Simulation summary

[LDA] Hg1 Mn1 Se1 Te1 (P3m1): density of states within about 0.2 eV of the Fermi energy = 0.261 states/eV per atom, spin polarization near the Fermi level = -63.99 %, largest atomic spin magnetic moment = 4.284 μB
[BLYP] Ba1 Ga2 In1 Zn1 (I-4m2), fixed BaZnGa2Al cell: density of states within about 0.2 eV of the Fermi energy = 0.289 states/eV per atom
[r2SCAN] Al1 Fe2 Hf1 (Fm-3m), uniaxially strained by -2% along [110]: density of states within about 0.2 eV of the Fermi energy = 0.911 states/eV per atom, mean magnitude of the group velocity on the Fermi surface = 2.050 10⁵ m/s, spin polarization near the Fermi level = -90.64 %, largest atomic spin magnetic moment = 0.616 μB, strain energy per atom = -3.977 meV/atom, uniaxial stress (+ tensile, − compressive) = -5.261 GPa
[r2SCAN] Ti3V2Hf3 (Immm): density of states within about 0.2 eV of the Fermi energy = 1.836 states/eV per atom
[PBEsol] Fe3Sn2Ge (P6/mmm), spins up-up-down (remark: doubtful): density of states within about 0.2 eV of the Fermi energy = 1.248 states/eV per atom, largest atomic spin magnetic moment = 1.939 μB, total energy with respect to the ferromagnetically initialised state = 184.5 meV per Fe atom, spin polarization near the Fermi level = 3.73 %
[HSE06] Mo2 P1 (I4/mcm), fixed Mo2B cell: density of states within about 0.2 eV of the Fermi energy = 0.450 states/eV per atom
[BEEF-vdW] Nb2 S1 Se1 Te2 (P3m1): density of states within about 0.2 eV of the Fermi energy = 1.068 states/eV per atom
[PBEsol] Co3 Ni3 Ru1 (R3m), ε_biax = +1.5% in the (0001) plane: density of states within about 0.2 eV of the Fermi energy = 1.388 states/eV per atom, spin polarization near the Fermi level = -53.48 %, largest atomic spin magnetic moment = 1.733 μB, strain energy per atom = 7.998 meV/atom, average in-plane stress (σ_xx + σ_yy)/2 (tensile > 0) = 7.388 GPa
[MS-PBEl] Cd1 Ga2 Hf1 (P4/mmm), fixed HfZnGa2 cell: density of states within about 0.2 eV of the Fermi energy = 0.278 states/eV per atom, mean magnitude of the group velocity on the Fermi surface = 8.540 10⁵ m/s
[PBEsol] Mo1 Pd1 (Pmma), ε_biax = +1.5% in the (100) plane: density of states within about 0.2 eV of the Fermi energy = 0.828 states/eV per atom, mean magnitude of the group velocity on the Fermi surface = 3.551 10⁵ m/s, strain energy per atom = 9.712 meV/atom, average in-plane stress (σ_xx + σ_yy)/2 (tensile > 0) = 6.914 GPa
[HSE12] Sc2PSe (Pmmn), -0.75% biaxial strain in the (001) plane: density of states within about 0.2 eV of the Fermi energy = 0.224 states/eV per atom, strain energy per atom = 1.452 meV/atom, average in-plane stress (σ_xx + σ_yy)/2 (tensile > 0) = -1.649 GPa
[r2SCAN] Cr3Si (Pm-3n): density of states within about 0.2 eV of the Fermi energy = 0.650 states/eV per atom